Computed values

Task: estimate the HSE06 on r2SCAN geometries result for an O atom (bonded to 1 In, 1 Ga and 2 Zn; 3.54 Å from the defect) at interstitial H (charge +1; as a hydroxyl; nearest metals In at 2.6 Å, In at 2.6 Å, Ga at 2.8 Å, Zn at 3.1 Å and In at 3.1 Å) in low-density amorphous InGaZnO<sub>4</sub> (5.53 g/cm³) (remark: such values missed their lab check; a learned potential made the glass; includes a lasting rearrangement of the glass).
Answer: C_Q(¹⁷O) 2.85 MHz

Task: estimate the LAK on r2SCAN geometries result for an O atom (bonded to 1 In, 1 Ga and 1 Zn; 2.97 Å from the defect) at an O vacancy holding one H (charge -1; as H on metal; the missing O was bonded to 2 In and 1 Ga; nearest metals In at 1.4 Å, In at 1.8 Å, Ga at 2.3 Å, Zn at 3.4 Å and Zn at 3.4 Å) in amorphous In-Ga-Zn-O (In:Ga:Zn = 1:3:2) (remark: such values missed their lab check; a learned potential made the glass; metals trap two of the electrons, and in HSE06 such forms are almost never as stable as charge +1).
Answer: C_Q(¹⁷O) 4.09 MHz

Q: What does LAK on r2SCAN geometries give for an O atom (bonded to 3 In; to 4 In without the defect; 3.26 Å from the defect) at interstitial H (charge -1; as a hydroxyl; nearest metals In at 2.5 Å, In at 2.8 Å, In at 2.8 Å, Ga at 2.8 Å and Zn at 2.9 Å) in amorphous In-Ga-Zn-O (In:Ga:Zn = 10:1:1) (remark: such values missed their lab check; a learned potential made the glass; it may ionize in a larger cell; metals trap two of the electrons, and in HSE06 such forms are almost never as stable as charge +1; includes a lasting rearrangement of the glass)?
A: The C_Q(¹⁷O) is 2.08 MHz.

Task: estimate the HSE06 on r2SCAN geometries result for an O atom (bonded to 2 In and 1 Ga; 3.77 Å from the defect) at an O vacancy (charge +2; the missing O was bonded to 1 In and 2 Ga; nearest metals Ga at 1.7 Å, Ga at 1.9 Å, In at 2.2 Å, In at 3.2 Å and Ga at 3.5 Å) in amorphous In-Ga mixed oxide with a molar In-to-Ga ratio of 1:2 (remark: such values missed their lab check; a learned potential made the glass; the sign means little, as η is near 1).
Answer: C_Q(¹⁷O) 4.43 MHz

Task: estimate the DFT-r2SCAN result for an O atom (bonded to 1 In, 1 Ga and 2 Zn; 3.16 Å from the defect) at an O vacancy (charge 0; the missing O was bonded to 1 In, 1 Ga and 2 Zn; nearest metals Ga at 1.7 Å, Zn at 1.9 Å, Zn at 2.0 Å, In at 2.9 Å and Ga at 3.2 Å) in amorphous In-Ga-Zn-O (In:Ga:Zn = 4:2:3) (remark: such values missed their lab check; a learned potential made the glass).
Answer: C_Q(¹⁷O) 3.99 MHz and electric field gradient asymmetry parameter 0.59

Q: What does LAK on r2SCAN geometries give for an O atom (bonded to 3 Ga at 1.85 to 2.06 Å) in amorphous In-Ga mixed oxide with a molar In-to-Ga ratio of 1:5 (defect-free, quenched sample 2) (remark: such values missed their lab check; a learned potential made the glass)?
A: The C_Q(¹⁷O) is 3.05 MHz.

Task: estimate the HSE06 on r2SCAN geometries result for an O atom (bonded to 3 In and 1 Zn; 3.31 Å from the defect) at an O vacancy holding one H (charge -1; as H on metal; the missing O was bonded to 3 In and 1 Zn; nearest metals Zn at 1.8 Å, In at 2.2 Å, In at 2.7 Å, In at 2.8 Å and In at 3.4 Å) in amorphous In-Ga-Zn-O (In:Ga:Zn = 2:1:1) (remark: such values missed their lab check; a learned potential made the glass; it may ionize in a larger cell; metals trap two of the electrons, and in HSE06 such forms are almost never as stable as charge +1; the sign means little, as η is near 1).
Answer: C_Q(¹⁷O) -3.24 MHz

Task: estimate the HSE06 on r2SCAN geometries result for an O atom (bonded to 1 Ga and 3 Zn; 2.91 Å from the defect) at interstitial H (charge -1; as a hydroxyl; nearest metals Zn at 2.3 Å, Ga at 2.5 Å, Ga at 2.5 Å, Zn at 2.6 Å and Zn at 2.8 Å) in amorphous In-Ga-Zn-O (In:Ga:Zn = 2:1:2) (remark: such values missed their lab check; a learned potential made the glass; metals trap two of the electrons, and in HSE06 such forms are almost never as stable as charge +1).
Answer: C_Q(¹⁷O) -2.72 MHz

Task: estimate the DFT-r2SCAN result for an O atom (bonded to 1 Ga and 2 Zn; 3.03 Å from the defect) at an O vacancy holding one H (charge +1; as H on metal; the missing O was bonded to 1 Ga and 3 Zn; nearest metals Zn at 1.7 Å, Zn at 1.9 Å, Zn at 2.2 Å, Ga at 2.9 Å and Zn at 2.9 Å) in amorphous In-Ga-Zn-O (In:Ga:Zn = 1:3:6) (remark: such values missed their lab check; a learned potential made the glass).
Answer: C_Q(¹⁷O) 5.59 MHz and electric field gradient asymmetry parameter 0.08

Q: What does DFT-r2SCAN give for an O atom (of a hydroxyl; neighbours In at 2.20 Å (which has 5 O), In at 2.21 Å (6 O), In at 2.38 Å (6 O); H at 1.009 Å; 1.01 Å from the defect) at interstitial H (charge +1; as a hydroxyl; nearest metals In at 2.6 Å, In at 2.6 Å, In at 2.8 Å, In at 2.9 Å and In at 3.1 Å) in amorphous In-Ga-Zn-O (In:Ga:Zn = 3:1:1) (remark: such values missed their lab check; a learned potential made the glass)?
A: The C_Q(¹⁷O) is -3.62 MHz and the electric field gradient asymmetry parameter is 0.50.

Task: estimate the HSE06 on r2SCAN geometries result for an O atom (bonded to 3 In and 1 Ga; 3.83 Å from the defect) at interstitial H (charge +1; as a hydroxyl; nearest metals Zn at 2.3 Å, Ga at 2.4 Å, Zn at 2.7 Å, In at 2.8 Å and Ga at 2.9 Å) in amorphous In-Ga-Zn oxide (In:Ga:Zn = 3:1:2) (remark: such values missed their lab check; a learned potential made the glass; the sign means little, as η is near 1).
Answer: C_Q(¹⁷O) -3.60 MHz

Task: estimate the HSE06 on r2SCAN geometries result for an O atom (bonded to 2 Ga and 1 Zn; 3.96 Å from the defect) at an O vacancy (charge +2; the missing O was bonded to 1 In and 2 Ga; nearest metals In at 2.2 Å, Ga at 2.7 Å, Ga at 2.8 Å, In at 3.3 Å and Ga at 3.5 Å) in amorphous In-Ga-Zn oxide (In:Ga:Zn = 1:4:1) (remark: such values missed their lab check; a learned potential made the glass; the sign means little, as η is near 1).
Answer: C_Q(¹⁷O) -4.31 MHz